First-principles data

We ran r2SCAN on ordered InGa0.5Al0.5NP (#6) and found that its E_mix (ref. Ga3AlN2P2 and In3AlN2P2, both R3m) is -12.98 meV/atom.